DFT results

At the DFT-r2SCAN level, Ag_Ti in titanium nitride (remark: not checked against measurements) shows a principal value of the isotropic elastic dipole tensor, P (positive = expansive) of 11.3 eV.

At the PBEsol on r2SCAN+rVV10 geometries level, an isolated slab with 6 metal-atom layers built from bulk ferroelectric Pca21 ZrO₂ in the (001) orientation (polar axis along c, under +1.5% biaxial strain, 1 OH⁻ adsorbed on the positive surface and 1 H⁺ on the negative surface per 27 Å² cell) (remark: not checked against measurements; rough, as the bare film leaves this phase) shows an energy of reaction of the pristine film with H₂O, per charge pair formed on its faces (negative if exothermic) of -0.707 eV.

According to r2SCAN+rVV10, wurtzite AlN with B on 12.5% of the cation sites (stress-free, one quasi-random Al42B6N48 cell, single domain) has a frozen-ion piezoelectric constant e33 of -0.47 C m⁻², an e33^int of 1.75 C m⁻² and a clamped-ion elastic modulus C33 of 507 GPa.

At the HSE06 on r2SCAN+rVV10 geometries level, monoclinic (P21/c) Hf0.5Zr0.5O2 with Fe on 18.8% of the cation sites and compensating vacancies on 4.69% of the O sites (stress-free, one quasi-random Hf13Zr13Fe6O61 cell) (remark: not checked against measurements; an electronic state is unsure) shows a HOMO offset relative to the polar orthorhombic Pca2_1 phase, with levels aligned at the anions of -0.10 eV and a ΔE_CBM vs polar Pca21 phase (anion alignment) of -0.11 eV.